Compound; Case; Method; Remark; Result
NH2 adsorbed on bare NiSi(010), in the setting Pnma, whose b is the shortest axis; coverage 0.89 per nm², intact; RPBE; "not checked against measurements; the thin slab distorts; the surface is metastable, as it has a lower form"; adsorption energy (negative if bound) -3.12 eV
Zr(NEtMe)4 adsorbed on amorphous SiO2 with 4.1 OH per nm²; coverage 0.69 per nm², intact; r2SCAN+rVV10; "this method missed its lab check; one small patch, and a learned potential made the glass; the surface is metastable, as it has a lower form; at best metastable, as a reacted form is lower in r2SCAN+rVV10"; adsorption energy (negative if bound) -1.51 eV
atomic O adsorbate on a bare monoclinic ZrO2(001) slab; 0.93 adsorbates per nm²; RPBE-D3//r2SCAN+rVV10; "not checked against measurements; the surface is metastable, as it has a lower form"; "adsorption energy (negative if bound) -2.74 eV; energy of adsorption from half an isolated O2 molecule 0.16 eV"
AlCl3* on m-HfO2(001) fluorinated with 7.6 bridging F per nm²; molecular adsorption, coverage 0.95 nm⁻²; RPA@PBEsol//r2SCAN+rVV10; "not checked against measurements; one of several forms of this termination; counts from the monomer, though the vapour can be largely dimers; the surface is metastable, as it has a lower form"; adsorption energy (negative if bound) -2.16 eV
SiHCl3 adsorbed on Cu(111); -; RPBE//rev-vdW-DF2; the same calculation in rev-vdW-DF2 missed its lab check; "adsorption energy E_ads (negative = bound) 0.33 eV; E_f [HCl(g)/SiH4(g)/H2(g) reference] -1.81 eV"
AsH3 adsorbed on Si(100)-(2×1) with one NH2 and one H per dimer, all NH2 on the same side of the row; molecular adsorption, coverage 0.85 nm⁻²; rev-vdW-DF2//r2SCAN+rVV10; not checked against measurements; adsorption energy (negative if bound) -0.18 eV
EtSH adsorbed on bare Ge(100), with buckled dimers (p(2×2)); molecular adsorption, coverage 0.78 nm⁻²; HSE06-D3//r2SCAN+rVV10; the same calculation in r2SCAN+rVV10 missed its lab check; adsorption energy (negative if bound) -1.26 eV
benzotriazole adsorbed on Mo(110), with half a layer of O in threefold hollows (2×1); molecular adsorption, coverage 0.89 nm⁻²; vdW-DF2; not checked against measurements; adsorption energy (negative if bound) -1.39 eV
AlMe3 adsorbed on β-Si3N4(0001) with 6.0 Cl and 6.0 NH per nm²; coverage 0.67 per nm², intact; HSE06-D3//r2SCAN+rVV10; "not checked against measurements; counts from the monomer, though the vapour can be largely dimers; at best metastable, as a reacted form is lower in r2SCAN+rVV10"; adsorption energy (negative if bound) -0.46 eV
AlMe2Cl adsorbed on bare α-Al2O3(1-102); molecular adsorption, coverage 0.82 nm⁻²; ωB97M-V//r2SCAN+rVV10; "not checked against measurements; counts from the monomer, though the vapour can be largely dimers"; adsorption energy (negative if bound) -3.11 eV
methanol adsorbed on clean TiN(100); molecular adsorption, coverage 0.86 nm⁻²; vdW-DF2; "the same calculation in r2SCAN+rVV10 missed its lab check; the program warned about an electronic state"; adsorption energy (negative if bound) -0.69 eV
CO adsorbed on Ru(0001) with an I precoverage of 4.9 nm⁻²; 1.02 nm² surface supercell; rev-vdW-DF2; this method missed its lab check on clean surfaces; "adsorption energy E_ads (negative = bound) -2.02 eV; change in E_ads with respect to the pristine surface (positive = less strongly bound) 0.00 eV"